First-principles data

(110) AuAlGa surface in F-43m, 4.3 Å thick; DFT-PBEsol; surface energy σ 1.05 J/m^2
(10-10) Mo₂Ni₃P surface in P6₃/mmc, 8.1 Å thick; DFT (LDA) (remark: doubtful: it includes the strain energy of another functional's geometry); surface energy σ 3.13 J/m^2
β-Ga2O3 in C2/m, (100) surface, 18.2 Å film; DFT-PBE; surface energy σ 0.46 J/m^2
VNbC2 in R-3m, (10-10) surface, 3.6 Å film; DFT-PBEsol (remark: doubtful: it includes the strain energy of another functional's geometry); surface energy σ 3.05 J/m^2
(11-20) Co₂AlSi₂ surface in P-3m1, 3.9 Å thick; DFT-PBE (remark: doubtful: it includes the strain energy of another functional's geometry); surface energy σ 1.74 J/m^2
FeNiB2 in Amm2, (110) surface, 4.1 Å film; CHGNet 0.3.0 (machine-learned potential); surface energy σ 1.14 J/m^2
(110) rock salt ZrN surface, 11.2 Å thick; DFT (LDA) (remark: doubtful: it includes the strain energy of another functional's geometry); surface energy σ 3.11 J/m^2
(11-20) B₂NP surface in R3m, 4.3 Å thick; DFT-PBEsol; surface energy σ 1.12 J/m^2
(110) YAuPb surface in F-43m, 11.9 Å thick; DFT-PBEsol; surface energy σ 1.20 J/m^2
(100) NaMnP surface in P4/nmm, 11.1 Å thick; DFT-PBEsol; surface energy σ 1.16 J/m^2
(10-10) Ga₆AsP₂Sb₃ surface in P31m, 12.5 Å thick; DFT-PBE; surface energy σ 0.34 J/m^2
(001) Ni₃Al₄ surface in C2/m, 9.1 Å thick; DFT-PBE; surface energy σ 1.39 J/m^2
(100) HfTiN surface in Cmmm, 3.5 Å thick; DFT-PBE; surface energy σ 2.22 J/m^2
(010) TiMo surface in Cmmm, 9.3 Å thick; SevenNet-0 (machine-learned potential); surface energy σ 2.32 J/m^2
(010) Sr₂HfO₄ surface in Pbam, 15.5 Å thick; PET-OMat-S+D3(BJ) (machine-learned potential); surface energy σ 1.42 J/m^2
(010) InAl₂PAs₂ surface in Cm, 4.1 Å thick; SevenNet-0+D3(BJ) (machine-learned potential); surface energy σ 0.71 J/m^2
(001) rock salt CsCl surface, 6.9 Å thick; MACE-MPA-0 (machine-learned potential); surface energy σ 0.13 J/m^2
LiAg2 in P2/m, (001) surface, 13.5 Å film; optB86b-vdW (remark: doubtful: it includes the strain energy of another functional's geometry); surface energy σ 0.81 J/m^2
TiAl in P-6m2, (11-20) surface, 8.6 Å film; DFT-PBE; surface energy σ 1.50 J/m^2
(100) Cs₃BrI₂ surface in Cmmm, 6.3 Å thick; DFT-PBEsol; surface energy σ 0.12 J/m^2
In2PSb in R3m, (11-20) surface, 6.6 Å film; DFT-PBE (remark: doubtful: it includes the strain energy of another functional's geometry); surface energy σ 0.39 J/m^2
(110) face-centered cubic Sn surface, 5.1 Å thick; DFT-r2SCAN; surface energy σ 0.29 J/m^2; vs experiment: Sn (phase not stated): mean surface energy = 0.685 J/m² (at high temperature, zero creep)
Mg3La in Fm-3m, (110) surface, 7.9 Å film; DFT-r2SCAN (remark: doubtful: it includes the strain energy of another functional's geometry); surface energy σ 0.91 J/m^2
HgZnF4 in Cmmm, (100) surface, 3.5 Å film; DFT (LDA); surface energy σ 0.56 J/m^2
monoclinic ZrO2 in P21/c, (010) surface, 10.4 Å film; MACE-MPA-0 (machine-learned potential) (remark: doubtful: the cell's symmetry or starting geometry may have kept it from a lower structure); surface energy σ 2.12 J/m^2; vs experiment: ZrO2 (monoclinic, P21/c): mean surface energy = 3.4 J/m² (surface enthalpy, anhydrous surface, averaged over facets, calorimetry on nanoparticles)
(110) FeCoMn₂ surface in F-43m, 4.0 Å thick; r2SCAN+rVV10; surface energy σ 1.98 J/m^2
InGaAl3As5 in Imm2, (100) surface, 4.1 Å film; PBEsol+D3(BJ) (remark: doubtful: it includes the strain energy of another functional's geometry); surface energy σ 0.86 J/m^2
(11-20) La₂SbBi surface in R-3m, 4.6 Å thick; DFT-PBE (remark: doubtful: it includes the strain energy of another functional's geometry); surface energy σ 0.76 J/m^2
(010) In₂GaP₂As surface in Imm2, 18.4 Å thick; DFT-PBEsol; surface energy σ 0.71 J/m^2
(110) CuAu-type NaBi surface, 9.6 Å thick; PET-OMat-S (machine-learned potential); surface energy σ 0.20 J/m^2
(100) loellingite FeAs₂ surface, 10.5 Å thick; DFT-r2SCAN; surface energy σ 2.28 J/m^2
(11-20) rhombohedral perovskite LaCuO₃ surface, 5.5 Å thick; DFT-PBEsol; surface energy σ 0.88 J/m^2